{"compound": "FrGeF5", "space_group": "Imma", "method": "DFT (r2SCAN)", "hole effective mass along [010] [m_e]": 8.6, "hole effective mass along [001] [m_e]": 9.0}